Formula & Symmetry & Case & Method & Remark & Result & experimental value \\
\hline
tetragonal Cu$_{6}$Hg$_{2}$Zn$_{3}$S$_{9}$ & I-4m2 & element: Cu, temperature: 600, vacancies: 0 & PET-MAD, by classical dynamics & - & activation energy of copper self-diffusion in the pristine crystal from universal-potential molecular dynamics 0.39 eV & - \\
rhombohedral Cs$_{2}$Pd$_{3}$Hg$_{4}$Pb & R-3m & - & DFT-r2SCAN & - & atomic volume 29.5 Å³ per atom & - \\
orthorhombic Cs$_{2}$GeI$_{4}$ & Fmm2 & - & DFT-HSE06 & - & calculated E$_{g}$ 1.44 eV & - \\
B2 LaMg(100) surface & - & - & DFT-PBE & - & surface energy per unit area 0.83 J m⁻² & - \\
trigonal Mg$_{2}$CuAs$_{2}$ & P3m1 & - & DFT-r2SCAN & - & atomic volume 19.1 Å³ per atom & - \\
trigonal CeZrReOs$_{3}$(0001) surface & P-3m1 & - & DFT-PBE & - & WF 2.59 eV & - \\
trigonal Cs$_{5}$ScTh(AsO$_{4}$)$_{4}$ & P3m1 & - & DFT-r2SCAN & - & net spin moment 0.00 μB per atom & - \\
C-doped h-BN under an applied strain of (+1, 0)% with dopants on B sites (0,0), (1,0), (1,1), (2,1) and N sites (-1,0), (0,-1), (0,0), (1,1) & - & - & r²SCAN Berry phase and orbital centroids & - & Stark dipole moment 19.3 D & - \\
trigonal InSnAsO$_{6}$(10-11) surface & P312 & - & r²SCAN+rVV10 & may be polar & surface energy per unit area 1.32 J m⁻² & - \\
orthorhombic BaPtCd(101) surface & Pnma & - & DFT-PBE & - & WF 2.31 eV & - \\
Y3MgNi2Cu & Pmmn & - & DFT-r2SCAN & - & formation energy -0.24 eV/atom & - \\
rhombohedral Pt$_{2}$Bi$_{3}$Sb & R-3 & - & r²SCAN+rVV10 & - & net spin moment 0.00 μB per atom & - \\
dimer-reconstructed H$_{2}$N–Si(CH$_{2}$)–S–Si–OH surface (strain: +0.5%) & - & - & DFT-PBE & - & destabilization energy from strain and crowding 1.51 eV per dimer; E$_{ion}$ 4.12 eV & - \\
CaThPt3 & Cmmm & (100) surface & r²SCAN+rVV10 & - & WF 3.46 eV & - \\
F|Ge2|CH3 at −2.5% strain with 22×10¹² holes per cm² & - & - & DFT-r2SCAN & - & Stark shift of the band gap 10 meV; gate bias (V$_{G}$) -4.42 V; capacitance-equivalent thickness (CET) 1.78 nm & - \\
orthorhombic TiAsTe & Immm & - & r²SCAN+rVV10 & - & density ρ 6.91 g/cm^3; E$_{hull}$ (compound itself excluded from the hull) -11 meV atom⁻¹; crystal binding energy relative to isolated atoms 4.27 eV/atom; electronic density of states at the Fermi level N(E$_{F}$) 0.11 per eV per atom & - \\
HfO2: polar orthorhombic HfO2 with 1 C, 1 Ti and 1 H added, and 1 Hf removed, in charge state +1, structure 277719 & - & - & our DFT code (PBEsol) & - & energy relative to the starting structure 1.19 eV & - \\
Ba5Ta4O15 & P-3m1 & - & r²SCAN (on a learned potential's structures, which DFT didn't relax again where its forces were small, with any size correction from that potential's own relaxations) & - & E$_{m}$(H_i) 0.55 eV & - \\
phosphorus-doped CdTe with a dopant concentration of 10^16.5 cm⁻³, grown at 1000 °C and anion share 0.6 & - & - & our DFT code (r²SCAN) & - & log₁₀ of the free-hole density n$_{h}$ in cm⁻³ 18.45; common logarithm of the compensating charge per cubic centimetre 14.19; common logarithm of the solubility per cubic centimeter 19.38; solute supersaturation Δμ -0.913 eV & - \\
orthorhombic RhOF(001) surface & Pmmn & - & HSE06, with the vacuum from r²SCAN+rVV10 & - & ionization energy of the lowest-energy surface (HSE06) 8.15 eV; electron affinity (EA) from the HSE06 hybrid functional 6.04 eV & - \\
ZnTe with 10% CdTe, doped with 10^17.9 cm⁻³ P, grown at 950 °C with anion share 0.48 and 10^−1 bar of hydrogen, annealed at 400 °C & - & - & VASP (PBEsol) & in holes, at the solubility limit & log₁₀(doping limit/cm⁻³) 20.04 & - \\
(111) surface of diamond strained by +1.1% and fully terminated with equal numbers of chlorine, fluorine and hydrogen atoms & - & - & DFT-PBEsol & - & ΔE$_{graft}$ 0.838 eV per site & - \\
LuTa8Ru & P4/nmm & - & DFT-r2SCAN & - & net spin moment 0.00 μB per atom & - \\
tetragonal ZrPt$_{5}$Ga$_{2}$ & I4/mmm & hydrogen interstitial (H$_{i}$) & DFT-r2SCAN & - & binding energy for single-H insertion -1.08 eV; effective volume of one added hydrogen atom 3.8 Å3; change in total cell magnetisation on addition of one hydrogen atom 0.00 Bohr magnetons & - \\
CuInSe$_{2}$ with Mg impurities at 10^18 cm⁻³, obtained under growth conditions of T = 450 °C, anion share 1 and Cu share 0.75 & - & - & VASP (PBEsol) & - & log₁₀ of the free-hole density n$_{h}$ in cm⁻³ 20.81; common logarithm of the compensating charge per cubic centimetre 19.29; solute supersaturation Δμ -0.419 eV & - \\
monoclinic Cs$_{2}$Cu$_{4}$O$_{3}$(100) surface & C2/m & - & r²SCAN+rVV10 & - & ionization potential 2.30 eV & - \\
ilmenite-type magnesium metatitanate & - & - & G₀W₀@r²SCAN & - & calculated G0W0 band gap 5.94 eV & band gap = 3.7 eV (298 K) \\
trigonal lithium metaaluminate & P-3m1 & - & DFT-r2SCAN & - & formation energy -2.96 eV/atom & LiAlO2 (phase not stated): formation enthalpy = -1188.7 kJ/mol (298 K) \\
Ba3AsO & Pnma & - & r²SCAN+rVV10 & - & atomic volume 29.4 Å³ per atom & - \\
cubic MgPt$_{2}$Sb(111) surface & Fm-3m & - & DFT-r2SCAN & - & surface energy per unit area 0.60 J m⁻² & - \\
tetragonal ZnAl$_{8}$As$_{9}$(100) surface & I-4m2 & - & DFT-r2SCAN & - & surface energy per unit area 0.82 J m⁻² & - \\
spinel magnesium gallium oxide & - & - & DFT-r2SCAN & - & calculated minimum direct energy gap 4.11 eV & - \\